crystal  symmetry  case  functional  remark  result
rhombohedral AlInSe3  R3m  -  rev-vdW-DF2  without LO-TO splitting  highest-frequency Γ mode without LO–TO splitting 325 cm⁻¹
tetragonal Mg5Sn3  P4/mmm  on the lattice of Cd5Sn3  DFT-r2SCAN  -  electronic DOS in a window of about ±0.2 eV centered on the Fermi energy 0.423 states/eV per atom